crystal; symmetry; system; method; remark; result
TiMo7N8; P-6m2; Sb substituting for Mo (site 3 of 4), 14.3% Sb; DFT-HSE06; -; electronic density of states near the Fermi level (within about 0.4 eV) 0.259 states/eV per atom
Ti2Co2In (1 0 0) surface; P4/mbm; slab thickness = 10.5 Å; DFT-PBEsol; -; theoretical bandgap energy 0.00 eV
Hf3ZrNi4Ga2Bi2; C2; -; DFT-HSE06; -; "mass density 10.81 g/cm3; average nearest-neighbor distance 2.545 Å; lattice parameter a 8.517 Å; unit-cell parameter b 12.01 Å; c-axis lattice parameter 6.023 Å; β angle of the conventional unit cell 135.0 deg"
Ir2Pt; -; (010)-cut slab, thickness ≈ 12 Å, Cu substituted for the outermost Ir; vdW-DF-cx; -; electronic density of states near the Fermi level (within about 0.2 eV) 1.301 states/eV per atom
Ta2MoCo (1 1 0) surface; P4/mmm; slab thickness = 8.9 Å; DFT-r2SCAN; -; workfunction 4.63 eV
Y4AuAl3; P4/mmm; neutral yttrium vacancy defect (14-fold site), supercell of 32 atoms; DFT-HSE06; -; electronic density of states near the Fermi level (within about 0.4 eV) 0.411 states/eV per atom
MoCr4 (1 0 0) surface; I4/m; slab thickness = 16.1 Å; r2SCAN+rVV10; -; workfunction 4.48 eV
AlNbC2 (11-20) surface; R-3m; slab thickness = 6.2 Å; PET-OMat-S (machine-learned potential); -; surface energy σ 2.34 J m-2
HfZr5In4; P4/mmm; (110) surface, 8.8 Å film; WC; -; electronic density of states near the Fermi level (within about 0.2 eV) 1.135 states/eV per atom
CaMgAuIn; C2/m; (110) surface, 12.4 Å film; DFT-HSE06; -; theoretical bandgap energy 0.00 eV
Fr2AsOF5 (1 0 0) surface; I4mm; slab thickness = 12.7 Å; DFT-r2SCAN; doubtful: the cell isn't fully relaxed; theoretical Eg (direct) 3.905 eV
Y4Rh3Au; P4/mmm; hafnium substituting for yttrium (13-fold site), substituted fraction x = 1/16; DFT-HSE06; -; electronic density of states near the Fermi level (within about 0.4 eV) 0.439 states/eV per atom
Hf2Zr2N3; R3m; neutral hafnium vacancy defect (3-fold site), pure-element reservoirs, 28-atom supercell; DFT-PBEsol; -; defect formation enthalpy ΔHf 3.41 eV
ZrIr4Sn6; -; (001)-cut slab, approximately 10 Å thick, indexed in the unit cell of the ordered structure; mBEEF; -; theoretical bandgap energy 0.00 eV
Ta2Ni3 (1 0 0) surface; P4/nmm; slab thickness = 9.4 Å; DFT-r2SCAN; -; "average nearest-neighbor distance 2.499 Å; film thickness (nucleus to nucleus) 7.688 Å; shortest interatomic distance d_min 2.454 Å"
Mn3Cu4Ge2; P-62m; (10-10) surface, 6.0 Å film; HISS; -; workfunction 4.42 eV